Computed values

According to r2SCAN with a full core hole, an O atom (neighbours Ga at 1.89 Å (which has 4 O), Zn at 1.95 Å (4 O), In at 2.30 Å (6 O), In at 2.50 Å (5 O); 3.98 Å from the defect) at an O vacancy (charge +2; the missing O was bonded to 3 In and 1 Zn; nearest metals In at 2.1 Å, Zn at 2.2 Å, In at 2.4 Å, In at 2.9 Å and Ga at 3.0 Å) in InGaZnO4 in the amorphous phase (1 eV broadening, energy scale calibrated to ZnO's measured peak) (remark: not checked against measurements; a learned potential made the glass) has a peak cross-section of the O K-edge absorption (1st of 3 peaks) of 0.99 Mb, a peak cross-section of the O K-edge absorption (2nd of 3 peaks) of 0.76 Mb and a peak cross-section of the O K-edge absorption (3rd of 3 peaks) of 0.65 Mb.